Simulation summary

* InSb, (110) surface, 14.1 Å slab: PET-OMat-S+D3(BJ) (machine-learned potential) surface energy 0.53 J/m²
* Lu [P63/mmc], (0001) surface, 10.9 Å film: PBEsol (remark: doubtful: it includes the strain energy of another functional's geometry) surface energy 1.28 J/m²
* trigonal Te [P3121], (0001) surface, 14.0 Å film: revTPSS surface energy 0.54 J/m²
* Ta3B2 [P4/mbm], (100) surface, 6.2 Å slab: PET-OMat-S (machine-learned potential) surface energy 3.05 J/m²
* B1 ZrN, (110) surface, 4.8 Å slab: r2SCAN surface energy 2.93 J/m²
* In5P3Sb2 [R3m], (11-20) surface, 6.5 Å film: PBE+D3(BJ) (remark: doubtful: it includes the strain energy of another functional's geometry) surface energy 0.63 J/m²
* fluorite-type Al2Cu [Fm-3m], (111) surface, 9.9 Å slab: LDA (remark: doubtful: it includes the strain energy of another functional's geometry) surface energy 1.44 J/m²
* Fe2CoPd [P4/mmm], (110) surface, 3.8 Å slab: PBEsol surface energy 2.30 J/m²
* Sb4Se3Te3 [C2/m], (010) surface, 8.3 Å slab: MACE-MPA-0 (machine-learned potential) surface energy 0.19 J/m²
* hcp Au [P63/mmc], (0001) surface, 4.8 Å film: PET-OMat-S (machine-learned potential) surface energy 0.62 J/m²; vs measured: Au (Fm-3m): mean surface energy 1.4 J/m² (solid-vapor)
* LaSH [P4/nmm], (100) surface, 12.2 Å film: r2SCAN surface energy 1.02 J/m²
* PtAuIn4 [R-3m], (11-20) surface, 7.0 Å slab: PBE surface energy 0.64 J/m²
* A-type La2O3, (0001) surface, 6.0 Å slab: PBE (remark: doubtful: it includes the strain energy of another functional's geometry) surface energy 0.59 J/m²
* K2Zn6O7 [P4_2/mnm], (110) surface, 7.7 Å slab: MACE-MPA-0 (machine-learned potential) surface energy 0.80 J/m²
* TiMo [Cmmm], (010) surface, 9.3 Å slab: LDA surface energy 2.49 J/m²
* tetrataenite (FeNi), (110) surface, 5.2 Å slab: MACE-MPA-0 (machine-learned potential) surface energy 2.39 J/m²
* PtCoO2 delafossite, (11-20) surface, 5.6 Å slab: LDA (remark: doubtful: it includes the strain energy of another functional's geometry) surface energy 2.24 J/m²
* Pb4S3Se [R-3m], (11-20) surface, 10.5 Å slab: PET-MAD-S 1.6 (machine-learned potential) surface energy 0.51 J/m²
* CdZnO2 [Cm], (010) surface, 5.1 Å slab: PBEsol surface energy 0.90 J/m²
* HfZrH4 [C2/m], (010) surface, 7.0 Å slab: PBE surface energy 1.80 J/m²
* α-quartz GeO2, (0001) surface, 7.7 Å slab: SevenNet-0 (machine-learned potential) surface energy 0.80 J/m²
* WMoN2 [Pnnm], (100) surface, 9.8 Å slab: PBEsol (remark: doubtful: it includes the strain energy of another functional's geometry) surface energy 2.46 J/m²
* Cd2STe [P3m1], (11-20) surface, 8.6 Å slab: LDA surface energy 0.29 J/m²
* monteponite (CdO), (110) surface, 5.1 Å slab: LDA (VWN) (remark: doubtful: it includes the strain energy of another functional's geometry) surface energy 1.61 J/m²; vs measured: CdO (Fm-3m): mean surface energy 0.5 J/m² (rough surface enthalpy from heat of dissolution of powder, heat of solution calorimetry)
* CoNi2 [P-3m1], (0001) surface, 6.0 Å slab: r2SCAN (remark: doubtful: it includes the strain energy of another functional's geometry) surface energy 1.93 J/m²
* NbW2 [Fmmm], (010) surface, 9.1 Å slab: PBE surface energy 2.90 J/m²
* Ga3AlAs4 [R3m], (11-20) surface, 10.0 Å film: LDA (remark: doubtful: it includes the strain energy of another functional's geometry) surface energy 0.84 J/m²
* rock-salt HfN, (001) surface, 6.7 Å slab: PBEsol surface energy 1.72 J/m²
* ScAlO3 [R3c], (11-20) surface, 10.1 Å slab: RPBE (remark: doubtful: it includes the strain energy of another functional's geometry) surface energy 1.12 J/m²
* Ti [P6/mmm], (11-20) surface, 4.6 Å slab: LDA (remark: doubtful: it includes the strain energy of another functional's geometry) surface energy 2.16 J/m²; vs measured: Ti (phase not stated): mean surface energy 1.7 J/m² (high temperature, printed temperature unit doubtful)
* zinc-blende GaSb [F-43m], (110) surface, 6.6 Å film: revPBE (remark: doubtful: it includes the strain energy of another functional's geometry) surface energy 0.39 J/m²
* Th2CeO6 [Immm], (001) surface, 11.7 Å slab: PBEsol surface energy 1.32 J/m²